First-principles data

Calculations on an O atom (of a hydroxyl; neighbours Zn at 2.04 Å (which has 5 O), Ga at 2.06 Å (5 O), Zn at 2.15 Å (6 O); H at 0.972 Å; 0.97 Å from the defect) at interstitial H (charge -1; as a hydroxyl; nearest metals Zn at 2.5 Å, Zn at 2.6 Å, Ga at 2.7 Å, Zn at 2.8 Å and Ga at 3.2 Å) in a-InGaZnO4 obtained at a quenching rate of 3 K ps⁻¹ with r²SCAN (remark: such values missed their lab check; a learned potential made the glass; metals trap two of the electrons, and in HSE06 such forms are almost never as stable as charge +1; includes a lasting rearrangement of the glass) yield a quadrupole coupling C_Q of ¹⁷O of -6.57 MHz and a field-gradient asymmetry η of 0.61.